First-principles data

The (101) facet of tetrataenite (NiFe) (8.2 Å film) was studied in DFT (r2SCAN), where its work function equals 4.89 eV.